Simulation summary

Compound & Space group & System & Method & Calculated smallest direct gap [eV] \\
\hline
zinc aluminate spinel & Fd$\bar{3}$m & +4.5% shear strain between [001] and [110] & QSGW & 7.763 \\